First-principles data

crystal & space group & theory & remark & energy relative to the P4/nmm structure [meV/atom] \\
\hline
BaZrN₂ & No. 166 & r2SCAN+rVV10 & doubtful: it includes the strain energy of another functional's geometry & 165.7 \\
BaMgO2 & P3121 & PET-OMat-S (machine-learned potential) & - & 7.99 \\
TiAg2 & Cmcm & HSE06 hybrid DFT & not the ground state; doubtful: it includes the strain energy of another functional's geometry & 74.68 \\
WAl & No. 227 & HSE06 hybrid DFT & doubtful: it includes the strain energy of another functional's geometry & 67.10 \\
LaSF & No. 166 & r2SCAN meta-GGA & - & 105.8 \\